When vacancy-mediated Hf self-diffusion in hafnia (monoclinic, charge state -4) is calculated with RPA+ on HSE06's orbitals (remark: not checked against measurements), the activation energy for one hop over the second-shortest distance (3.42 Å) is 3.15 eV. We ran DFT-r2SCAN on a (1 1 0)-oriented C15b MgCu4Sn surface (terminated by a half-occupied layer of Cu, with MgCu2Sn beneath) and found that its azimuthally averaged tensile surface stress is 0.9 N/m. We ran DFT-r2SCAN on CuGa2O(SeO3)3 (space group Pmna, orthorhombic) and found that its minimum selenium–oxygen bond distance d_min is 1.69 Å, its minimum gallium–oxygen bond distance d_min is 1.84 Å and its minimum copper–oxygen bond distance d_min is 1.91 Å. We ran r2SCAN with HSE06 band edges on V_Zn in Zn2BeO3 (space group Imm2, orthorhombic) and found that its no. of unpaired electrons for defect charge -1 is 1 and its no. of unpaired electrons for defect charge -2 is 0.00. We ran DFT-r2SCAN on the (0001) surface of La2MnIr3 (space group R-3m) (ending in half a plane of Mn over La) and found that its surface formation energy is 1.51 J/m^2. When Li_Mg in magnesium pyrosulfate (space group P-1, triclinic) (Wyckoff site 1a, x = 0, y = 0, z = 0) is calculated with r2SCAN with HSE06 band edges (remark: further charges may be stable), the ZPL position for electron capture by a center of charge 0 is 5.77 eV, the lattice reorganization energy λ (e⁻ capture, initial q = 0) is 1.57 eV, the mean phonon energy E_ph for capture of an electron by the 0 charge state is 94 meV, the lower bound on the Huang–Rhys factor S for electron capture in charge state 0 is 16.7, the configuration-coordinate crossing-point barrier for electron capture by the 0 charge state is 2.80 eV and the free-to-bound emission peak (radiative electron capture, initial q = 0) is 4.20 eV. We ran DFT-HSE06 on the (001) surface of Ba3Cr2O8 (space group C2) (ending in Ba over 3 O, from the bulk band edges) and found that its IP is 3.60 eV. When Sb_Sn in 1T-tin diselenide is calculated with r2SCAN+rVV10 with HSE06 band edges, the no. of unpaired electrons for defect charge +1 is 0.00, the no. of unpaired electrons for defect charge 0 is 1 and the no. of unpaired electrons for defect charge -1 is 0.00.